Crystal; Symmetry; System; Method; Remark; Result
Fe₂NiGa inverse Heusler alloy; -; (110) surface, film 6.0 angstroms in thickness; PBEsol; -; work function 4.84 eV
ordered Cd₀.₅Zn₀.₅Se₀.₇₅Te₀.₂₅; #6; iodine replacing selenium (I(Se)) (site 5 of 6), 1 out of 12; MGGAC; -; "calculated widest gap near the Fermi level 1.769 eV; calculated gap between filled and empty levels 0.000 eV"
Fe₃Al₂; #43; (010) surface, film 12.3 angstroms in thickness; PBEsol; doubtful: the cells may differ in a second way, such as a distortion that only some of them made, so their differences needn't come from the stated change; surface energy 2.03 J/m²
monoclinic LaTaO4; P21/c; Pb substituting for Ta, 12.5% Pb; AM05; -; "net spin moment of the cell 1 μB; largest spin moment on one atom 0.406 μB"
Y₄ScAs₅; #87; (001) surface, film 8.5 angstroms in thickness; r²SCAN; -; density of states within about 0.2 eV of the Fermi level 0.043 states/eV per atom
Y₂OS₂; #14; tellurium replacing sulfur (Te(S)) (5-fold site), 1 out of 16; r²SCAN; -; "lattice constant a 8.382 Å; lattice constant b 6.922 Å; lattice constant c 6.894 Å; mean distance from the doped site to its 5 nearest neighbours 2.983 Å; change in volume per atom 2.164 %"
TaVW₄Mo₂; #115; neutral tungsten antisite on the molybdenum site (W(Mo)), 32-atom supercell, referenced to the pure elements; PBEsol; -; defect formation energy 0.06 eV
PbCdSnS₃; #156; -; r²SCAN; -; energy of formation -0.60 eV per atom
ordered K₁.₅Na₀.₅ZnSn; #6; -; r²SCAN; -; "lattice constant a 6.494 Å; lattice constant b 6.085 Å; lattice constant c 6.965 Å"
NaLiMgCoF6; R3; -; mBEEF; doubtful: the cell isn't fully relaxed; largest spin moment on one atom 2.754 μB
CsNaPH; #156; calcium replacing sodium (Ca(Na)), 1 out of 9; r2SCAN+D3(BJ); -; substitution energy 0.00 eV
ZrAuGa; -; film, in (112̄0) orientation,, thickness of about 9 Å, with substitution of the outermost Au by Zn; PBEsol; -; "mean distance to the nearest neighbour 2.646 Å; height between the outermost atoms 6.707 Å; distance from a replaced site to the nearest atom of the rest of the film 2.518 Å"
Pb₂HfRuO₆; #87; (100) surface, film 5.6 angstroms in thickness; PBEsol; -; surface energy 0.96 J/m²
TiNi₂Al₅; #139; (100) surface, film 7.8 angstroms in thickness; PET-OMat-S (machine-learned potential); -; surface energy 1.67 J/m²
TaVO₅; #62; cadmium replacing vanadium (Cd(V)), 1 out of 4; HSE06; -; "lattice constant a 12.28 Å; lattice constant b 5.582 Å; lattice constant c 7.031 Å; mean distance from the doped site to its 4 nearest neighbours 2.134 Å; change in volume per atom 4.999 %"
Pt₆Cu₅Sb; -; film, in (001) orientation,, thickness t ≈ 12 Å (ordered-cell indices), Ni substitution at the outermost Cu sites; PBEsol; -; work function 5.38 eV